Calculated properties

We ran HSE06 on N(Si) in Si₂ON₂ (space group Cmc2₁, #36) and found that its charge-state transition level (+/0) referenced to the VBM is 1.87 eV, its donor ionization energy (+/0) is 4.72 eV, its acceptor ionization energy (0/-) is 3.30 eV, its charge-state transition level (0/-) under the CBM is 3.29 eV, its charge-state transition level (-/2-) referenced to the VBM is 3.88 eV and its charge-state transition level (-/2-) under the CBM is 2.71 eV.